compound  space group  system  method  remark  result
Cu3Pb  I4/mmm  -  LDA  doubtful: it includes the strain energy of another functional's geometry  energy relative to the Pmmn structure 93.80 meV/atom
InSe2  P1  -  HSE06  -  theoretical smallest direct gap 1.476 eV; shear modulus (Hill average) 7.59 GPa; Young's modulus (Hill average) 18.93 GPa; Poisson's ratio (Hill average) 0.246; longitudinal speed of sound in a polycrystal 2.134 km/s; transverse speed of sound in a polycrystal 1.238 km/s
YbZnSbF  P4/nmm  in the EuZnSbF lattice  HSE06  4f levels left out  theoretical band gap 0.81 eV
HfWS4  C2/m  -  PBEsol  -  density of states within about 0.2 eV of the Fermi level 0.506 states/eV per atom